formula & symmetry & case & method & remark & result \\
\hline
Cd$_2$ZnS$_2$Se & P3m1 & uniaxial [11-20] strain of +3.6% & GGA-PBE & - & calculated E$_{gap}$ 0.92 eV \\
Rb$_2$CaMnF$_6$ & P4/mmm & - & r²SCAN & - & total magnetic moment per atom 0.00 μB per atom \\
ordered Mg$_{0.5}$Zn$_{0.5}$O & R-3m & - & GGA-PBE & - & bulk modulus K 158 GPa \\
cuprite Cu$_2$O & - & (110) biaxial strain, ε$_∥$ = +2.4%, ε$_⊥$ = 0 & GGA-PBE & - & ΔE vs. the undeformed cell 9.874 meV/atom; average in-plane stress (tensile positive) 4.947 GPa \\
ordered In$_{0.875}$Al$_{0.125}$P$_{0.875}$As$_{0.125}$ & Pm & - & GGA-PBEsol & - & reciprocal of the direction-averaged inverse hole effective mass 0.140 m_e \\
Li$_2$NiHfS$_4$ & P2/m & at the lattice parameters of Li$_2$NiTiS$_4$ & GGA-PBEsol & doubtful & DOS near E$_F$ (about ±0.2 eV) 0.398 states/eV per atom \\
ordered InCl$_{0.75}$Br$_{0.25}$ & P4/mmm & pressure: 1.5 GPa & optB88-vdW & doubtful & reciprocal of the direction-averaged inverse hole effective mass 0.240 m_e \\
Ga$_2$Al$_2$As$_3$Bi & Pm & uniaxial [100] strain of -0.5% & GGA-PBE & - & calculated E$_{gap}$ 0.00 eV \\
Sr$_2$ZrRuO$_6$ & I4/m & uniaxial [001] strain of -2% & MACE-MPA-0 (machine-learned potential) & - & ΔE vs. the undeformed cell 4.093 meV/atom; uniaxial normal stress (compression negative) -4.955 GPa \\
CdInGaSe$_4$ & P222 & - & GGA-PBEsol & - & formation energy -0.55 eV atom⁻¹ \\
Ti$_2$CSn MAX phase & P6$_3$/mmc & (0001) in-plane biaxial strain of +1.6% & GGA-PBEsol & - & volume 14.9 Å³/atom \\
ordered Sc$_{0.8}$In$_{0.2}$N & Immm & (010) biaxial strain, ε$_∥$ = +1.6%, ε$_⊥$ = 0 & GGA-PBE & - & ⟨d$_{NN}$⟩ 2.267 Å; shortest In nearest-neighbour distance 2.279 Å; first-shell In bond distance (max.) 2.389 Å \\
cubic perovskite CsZnF$_3$ & - & - & GGA-PBEsol & - & Poisson's ratio (Hill) 0.298; speed of sound (longitudinal, polycrystalline) 4.659 km s⁻¹; v$_t$ (polycrystal) 2.498 km s⁻¹; elastic Debye temperature θ$_D$ 337.9 K \\
WAsBr & P-6m2 & pressure: 3 GPa & PBE+D3(BJ) & - & (V − V$_0$)/V$_0$ -4.273 % \\
wurtzite GaN & P6$_3$mc & (11-20) biaxial strain, ε$_∥$ = +2.4%, ε$_⊥$ = 0 & GGA-PBEsol & doubtful & average in-plane stress (tensile positive) 9.712 GPa \\
ordered Cd$_{0.5}$Zn$_{0.5}$S$_{0.75}$Te$_{0.25}$ & P3m1 & - & LAK & doubtful: the gap is so narrow that the bands may be crossed or inverted & calculated minimum direct band gap 0.102 eV \\